trigonal Be2VTiSi2 (P-3m1)
functional: r2SCAN
energy of formation: -0.4 eV per atom

NbPS (Immm)
functional: r2SCAN
density: 5.28 g/cm³
energy above competing phases: 42 meV/atom
cohesive energy: 5.22 eV/atom
states at Fermi level: 0.46 per eV per atom
measured: density = 5.29 g/cm³ (powder)

NH3OF4 (R3m)
functional: r²SCAN+rVV10
calculated least direct gap: 3.52 eV

monoclinic Nb4TaHf (Pm)
functional: r2SCAN
net moment: 0.0 μB per atom